Computed values

At the scalar-relativistic r2SCAN level, the Ar–Xe pair (neutral atoms, isolated) (lowest state found, impact parameter b = 0, vs. Ecm) (remark: this method missed its lab check on noble gases' repulsion below 80 eV) shows a distance of closest approach (at 1000 eV) of 0.601 Å and a distance of closest approach (at 3000 eV) of 0.4065 Å.
According to PBEsol ΔSCF on r2SCAN+rVV10 geometries, an O atom (in CH3O2S; bonded to S, and to Co of the surface) of reacted MeSO3H (split into CH3O2S (on Co) and OH (on Co)) on bare (0001)-oriented cobalt surface (surface coverage 1.19 nm⁻²) (remark: its lab check passed, but had no case like this; other products may be lower) has a core-level O 1s binding energy (from the Fermi level, calibrated to one measured line) of 530.98 eV.
At the PBE0-D3(BJ)//ωB97X-D3(BJ) level, the gas-phase ion-pair formation e⁻ + nBuSH → nPr⁺ (rearranged) + CH2SH⁻ + e⁻ (parent molecule: 1-butanethiol) (remark: not checked against measurements) shows a thermochemical threshold energy at 0 K of 10.12 eV.
At the B3LYP-D4/C-PCM with no outer waters level, aqueous [Ru(HO2)(H2O)5]³⁺ (octahedral, triplet, ligand bound by 1 O, protonated at O; ligand, in any protonation state: peroxide) (remark: a structure keeps a stray imaginary mode; a ligand is largely a radical, so the oxidation state is only formal) shows a O-H bond length of the most positive H of 0.984 Å, a zero-point energy of 387.4 kJ/mol and a coordination number of Ru of 6.
According to DFT-r2SCAN, a free-standing 1.17 nm thick (001) film of molybdenum disilicide (I4/mmm, No. 139) (atomic layers: 9, termination: Si on Mo (both surfaces), as-cut outer layer spacing: 1.29 Å, adsorbate: O (ordered, top surface, 9.7 atoms/nm²), temperature: 300 K, current direction: [010], projection: atomic spheres) (remark: partly reconstructed from the ideal cut) has a share of the ballistic conductance (on the adsorbed O) of 3.2 %, a share of the ballistic conductance (layer 1 from the top, Si) of 1.4 %, a share of the ballistic conductance (layer 2 from the top, Mo) of 31.6 %, a share of the ballistic conductance (layer 3 from the top, Si) of 1.1 %, a share of the ballistic conductance (layer 4 from the top, Si) of 1.3 % and a share of the ballistic conductance (layer 5 from the top, Mo) of 22.2 %.
At the ωB97M-V//ωB97X-D3(BJ) level, the gas-phase dissociation MoCp2Cl⁺ → MoCp2 + Cl⁺ (remark: not checked against measurements; a ground state's spin is unsure) shows a dissociation energy at 0 K of 10.19 eV.
According to B3LYP-D4/C-PCM, the fifth transition state in the aqueous cleavage of the Si-N bond of Si(NH2)3-N(CH3)SiH3 (a cluster model of SiCN) by water (helped by H3PO4) (3 further explicit waters, etchant at 1 mol/L, associative path; at this point: 2 H transfers) has a Si-N distance (bond to the leaving group) of 1.792 Å and a magnitude of the imaginary frequency of 840 cm-1.
According to HSE06 on r2SCAN+rVV10 geometries, polar o-Hf0.5Zr0.5O2 with 6.25% of the cations replaced by Cd and 3.12% of the O sites left vacant as compensation (zero pressure, single Hf15Zr15Cd2O62 SQS realization, uniform (no nucleation or domain walls) switching via Pbcm with through-plane O displacement past the cations) (remark: not checked against measurements) has a switching barrier of 167.8 meV per formula unit.